According to HSE, aluminum-site chromium in YAl3N4 (space group No. 8) (ordered alloy, Wyckoff position 2a, coordinated by 4 N at an average distance of 1.95 Å) (remark: less sure for a partly filled d or f shell; the host's gap may be too narrow; this method missed its lab check) has a (+3/+1) thermodynamic transition level above the valence band edge of 0.37 eV, a (+3/+1) thermodynamic transition level below the conduction band edge of 3.37 eV, a (+1/0) thermodynamic transition level above the valence band edge of 1.74 eV, a (+1/0) thermodynamic transition level below the conduction band edge of 2.00 eV, a (0/-1) thermodynamic transition level above the valence band edge of 2.76 eV and a (0/-1) thermodynamic transition level below the conduction band edge of 0.98 eV.
According to transition-state theory on HSE06-D3(BJ)//r²SCAN+rVV10, the reaction MoHOBr2* + H2 → MoH2OBr* + HBr on Si(100)-(2×1), with one H on each dimer atom, carrying the product of MoO2Br2 → MoOBr2(H)* + O* (with what it took from the surface in brackets) (in-plane cell area 1.18 nm², pressure of the gas 10 Pa) (remark: not checked against measurements) has an Arrhenius parameter E_a for the rate constant from the adsorbed state at 250 °C of 0.73 eV, a log10 of the forward rate constant from the adsorbed state (s⁻¹) at 250 °C of 2.6, a log10(k_−1/s⁻¹) for the reverse step at 250 °C of 7.8, a log10 of the desorption rate constant of the gaseous product in s⁻¹ at 250 °C of 12.6 and a log10 of the reaction probability at 250 °C of -9.5.
At the scalar-relativistic CCSD(T) level, an isolated neutral Ti–Os atom pair (lowest-lying state found, measured from the free-atom dissociation limit) (remark: not checked against measurements) shows an interaction energy ΔE_int at 0.9 Å of 216.9 eV.
According to r²SCAN+rVV10, the reaction [C5H7O2]* + AlMe2(OiPr) → Me* + [C5H7O2]AlMe(OiPr)* (AlMe2(OiPr) = isopropoxodimethylaluminium) at a full inhibitor layer of acetylacetone (enol) (bound by Hacac + OH* → C5H7O2* + H2O; 3.6 per nm²) on a-Al2O3 slab with 7.2 surface OH per nm² (1.11 nm² supercell) (remark: not checked against measurements; a product has no bond to the surface, and might desorb; one patch of a glass that a learned potential made; the slab has a lower form) has a reaction energy before product desorption, relative to the separated reactants of -2.33 eV.
According to B3LYP-D4/C-PCM, the second intermediate in the aqueous cleavage of the Si-H bond of Si(SiH3)(NH2)(OH)-H (a cluster model of silicon with nitrogen) by F⁻ (3 further explicit waters, etchant at 1 mol/L, associative path; at this point: adduct) has a length of the Si–H bond to the leaving group of 1.488 Å, a new-bond length d(Si–F) of 1.737 Å and an angle θ between the newly formed bond and the bond to the leaving group (LG) of 92 °.
At the rev-vdW-DF2 level, Ni(CH3NC(CH3)NCH2)(Me-amd) adsorbed on Ni/Si-terminated NiSi(111) (Me-amd: N,N'-dimethylacetamidinate) shows a total net Bader charge summed over the adsorbate atoms of -2.03 e, a ΔΦ (after minus before adsorption) at one adsorbate per 1.54 nm² of -1.63 eV and a highest harmonic vibrational frequency of the adsorbate of 3070 1/cm.
According to r²SCAN+rVV10, one HCl molecule on a suspended pristine bilayer of hexagonal SiO2 (at the penetration transition state) has a centre-of-mass height above the mid-plane of the sheet of 2.07 Å, an angle between the line from the molecule's Cl to its H and the normal that points away from the sheet of 52 degrees, a net charge of the molecule from Bader analysis of -0.01 e, a min. r(Cl_mol···Si_sheet) of 3.05 Å, a min. r(H_mol···O_sheet) of 1.91 Å and a min. r(Cl_mol···O_sheet) of 2.67 Å.
At the ωB97X-D3(BJ) level, gaseous Cu(allyl) (name: (allyl)copper) shows a Cu Hirshfeld charge of 0.31 e and an allyl Hirshfeld charge of -0.31 e.
At the binary-encounter-Bethe (BEB) theory on Hartree-Fock orbitals with an ωB97M-V threshold level, gaseous AlCl(NHtBu) (name: (tert-butylamido)chloroaluminium) (remark: not checked against measurements) shows a total ionisation cross section σ_ion for 8 eV electrons of 0.0359 Å², a total ionisation cross section σ_ion for 10 eV electrons of 0.408 Å², a total ionisation cross section σ_ion for 12 eV electrons of 0.939 Å², a total ionisation cross section σ_ion for 15 eV electrons of 2.64 Å², a total ionisation cross section σ_ion for 20 eV electrons of 6.86 Å² and a total ionisation cross section σ_ion for 30 eV electrons of 12.8 Å².
At the HSE06 on r²SCAN geometries level, an O atom (bonded to 3 Ga; 2.78 Å from the defect) at interstitial H (charge -1; as a hydroxyl; nearest metals Ga at 2.4 Å, Ga at 2.5 Å, Zn at 2.5 Å, Ga at 2.6 Å and In at 2.7 Å) in non-crystalline InGaZnO4 formed by cooling at 3 kelvin per picosecond (remark: such values missed their lab check; a learned potential made the glass; metals trap two of the electrons, and in HSE06 such forms are almost never as stable as charge +1; includes a lasting rearrangement of the glass) shows a ¹⁷O quadrupolar coupling constant C_Q of 6.53 MHz.
According to RPBE, Ni2Si (space group No. 62) (remark: not checked against measurements) has an unbound Schottky defect formation energy per f.u. of 2.46 eV, an energy to form two complementary antisites, unbound and far apart of 3.05 eV, a Ni Frenkel defect formation energy per pair, non-interacting limit of 3.80 eV and a Si Frenkel defect formation energy per pair, non-interacting limit of 5.11 eV.
According to B2GP-PLYP-D3(BJ)//ωB97X-D3(BJ), the gas-phase dissociative ionization e⁻ + SnBr3 → SnBr2 + Br⁺ + 2 e⁻ (remark: not checked against measurements) has a thermodynamic energy threshold E_thr at 0 K of 13.06 eV.
According to RPBE, V_O defect in the interface region of a-Al2O3 on a-In3GaZn2O8 (2.6 Å into the amorphous In3GaZn2O8 from interface 1, total charge 0, reaction: the O vacancy + H2 → 2 H on its cations) (remark: one path at one site in one model; the reactants have a lower arrangement; not checked against measurements) has an IS energy referenced to the separated reactants, neutral site and gas-phase H2 of 1.67 eV.
According to B2GP-PLYP-D3(BJ)//ωB97X-D3(BJ), the OH⁺ + NbO(OH)2 + 2e⁻ fragmentation channel of gas-phase NbO(OH)3 under electron impact (remark: not checked against measurements) has a thermodynamic energy threshold E_thr at 0 K of 18.06 eV.
According to r²SCAN+rVV10//rev-vdW-DF2, W(CH2)(CH3)* → W(CH3)* + CH2* on W(110) (remark: the same calculation in rev-vdW-DF2 missed its lab check) has a forward activation barrier from the adsorbed reactant of 0.58 eV.
At the r²SCAN+rVV10 level, a freestanding (101)-oriented tetragonal HfO2 (P42/nmc) thin film with a thickness of 6 cation layers (both faces clean, 1 O vacancy and 2 substitutional Sc (Hf site, mid-film) per 45 Å² cell, (hkl) in the 3.6 × 3.6 × 5.2 Å setting) (remark: not checked against measurements; includes the doped film's leaving its phase; the k-mesh can miss a band edge) shows an IP (surface with the higher vacuum level) of 6.72 eV, an E_vac − E_VBM at the surface with the lower E_vac of 6.50 eV, an electron affinity χ on the side with the higher vacuum level of 2.39 eV, an electron affinity of the surface with the lower vacuum level of 2.17 eV and a calculated VBM–CBM gap (counting any surface states) of 4.33 eV.